{"formula": "MgCaS2", "sg": "P4/mmm, tetragonal", "xc": "mBEEF", "mean electron effective mass [electron masses]": 0.35}
{"formula": "V2LiNaS4", "sg": "P-3m1, trigonal", "xc": "GGA-PBEsol", "mean electron effective mass [electron masses]": 0.87}
{"formula": "ZnCaSe2", "sg": "R-3m, rhombohedral", "xc": "r2SCAN+D3(BJ)", "mean electron effective mass [electron masses]": 0.35}
{"formula": "AlIn3Sc3N7", "sg": "R3m, rhombohedral", "xc": "LAK", "mean electron effective mass [electron masses]": 0.56}
{"formula": "Zn5MgS3Se3", "sg": "P3m1, trigonal", "xc": "PBEsol+U", "mean electron effective mass [electron masses]": 0.16}
{"formula": "MgSc2HfO6", "sg": "R3", "xc": "r2SCAN+D3(BJ)-ATM", "remark": "doubtful", "mean electron effective mass [electron masses]": 2.32}
{"formula": "Zn4Mg2S3Te3", "sg": "P3m1, trigonal", "xc": "LAK", "mean electron effective mass [electron masses]": 0.23}
{"formula": "SnCd4Te5", "sg": "Imm2, orthorhombic", "xc": "GGA-PBEsol", "mean electron effective mass [electron masses]": 0.50}
{"formula": "CdGa2SiAs4", "sg": "I-42m", "xc": "HSE", "mean electron effective mass [electron masses]": 0.07}
{"formula": "Al4CdSb4S", "sg": "R3m, rhombohedral", "xc": "r²SCAN", "mean electron effective mass [electron masses]": 0.17}
{"formula": "Li2KCsCl4", "sg": "Cmmm, orthorhombic", "xc": "HSE", "mean electron effective mass [electron masses]": 0.50}
{"formula": "Al2WO6", "sg": "P-31m", "xc": "GGA-PBEsol", "mean electron effective mass [electron masses]": 1.52}
{"formula": "InNa5O4", "sg": "C2/m, monoclinic", "xc": "WC", "mean electron effective mass [electron masses]": 0.32}
{"formula": "AlGaY3N5", "sg": "I4mm, tetragonal", "xc": "AM05", "remark": "doubtful: the gap is so narrow that the bands may be inverted", "mean electron effective mass [electron masses]": 0.58}
{"formula": "AgCu2ScY2O6", "sg": "C2, monoclinic", "xc": "GGA-PBEsol", "remark": "doubtful", "mean electron effective mass [electron masses]": 0.72}
{"formula": "ZnCd2BeS4", "sg": "R3m, rhombohedral", "xc": "r²SCAN", "mean electron effective mass [electron masses]": 0.22}
{"formula": "Bi2Mg2NaK", "sg": "P4mm, tetragonal", "xc": "LAK", "remark": "doubtful: the gap is so narrow that the bands may be inverted", "mean electron effective mass [electron masses]": 0.04}
{"formula": "lutetium titanate (Lu2Ti2O7)", "sg": "C2/m, monoclinic", "xc": "TASK", "remark": "doubtful", "mean electron effective mass [electron masses]": 2.78}
{"formula": "MgZn6S6Se", "sg": "R3m, rhombohedral", "xc": "r2SCAN+rVV10", "mean electron effective mass [electron masses]": 0.19}
{"formula": "Zn8SeTe7", "sg": "P3m1", "xc": "GGA-PBEsol", "mean electron effective mass [electron masses]": 0.12}
{"formula": "SnSi4C5", "sg": "I-4", "xc": "r²SCAN", "remark": "doubtful", "mean electron effective mass [electron masses]": 0.31}
{"formula": "Cs2CuAuCl6", "sg": "I4/mmm", "xc": "GGA-PBEsol", "remark": "doubtful: two programs disagree under PBEsol", "mean electron effective mass [electron masses]": 0.28}
{"formula": "CdZn3Mg2Se2Te4", "sg": "C2, monoclinic", "xc": "MVS", "mean electron effective mass [electron masses]": 0.21}
{"formula": "Al3GaInN5", "sg": "R3m, rhombohedral", "xc": "r2SCAN+D3(BJ)", "mean electron effective mass [electron masses]": 0.26}
{"formula": "Bi2K2O2SSe", "sg": "P4mm, tetragonal", "xc": "BEEF-vdW", "mean electron effective mass [electron masses]": 0.25}
{"formula": "barium tetrafluorostannate (BaSnF4)", "sg": "P4/mmm, tetragonal", "xc": "r²SCAN", "mean electron effective mass [electron masses]": 0.53}
{"formula": "Mg4MoTeO10", "sg": "Amm2", "xc": "rSCAN", "mean electron effective mass [electron masses]": 3.15}
{"formula": "PbIrNb", "sg": "F-43m, cubic", "xc": "GGA-PBEsol", "mean electron effective mass [electron masses]": 0.24}
{"formula": "AlCdLiS3", "sg": "Cm, monoclinic", "xc": "r2SCAN+SOC", "mean electron effective mass [electron masses]": 0.30}
{"formula": "magnesium orthogermanate (Mg2GeO4)", "sg": "P-3m1, trigonal", "xc": "r2SCAN+D3(BJ)-ATM", "mean electron effective mass [electron masses]": 0.40}
{"formula": "Pt2Sn2S7Te", "sg": "Cm, monoclinic", "xc": "r2SCAN+SOC", "mean electron effective mass [electron masses]": 0.42}
{"formula": "SnRaO3", "sg": "Pm-3m, cubic", "xc": "r2SCAN+D3(BJ)-ATM", "mean electron effective mass [electron masses]": 0.16}